Computed values

With DFT (r2SCAN), we obtain for the (10-10) surface plane of Y6MoSb2 [P-62m] (thickness t = 21.0 Å) a density of states N(E) averaged over approximately EF ± 0.2 eV of 0.675 states/eV per atom.